{"compound": "cubic TiV", "space_group": "Pm-3m, cubic", "method": "MACE-MPA-0 (machine-learned potential)", "remark": "not the ground state", "energy of formation [eV/atom]": 0.11}
{"compound": "orthorhombic Ti5Pb", "space_group": "Cmmm, orthorhombic", "method": "DFT-HSE06", "energy of formation [eV/atom]": -0.07}
{"compound": "tetragonal BaHgAsH", "space_group": "P4/nmm, tetragonal", "method": "DFT-r2SCAN", "energy of formation [eV/atom]": -0.60}
{"compound": "orthorhombic CuInSb", "space_group": "Fmmm, orthorhombic", "method": "SG4", "energy of formation [eV/atom]": 0.04}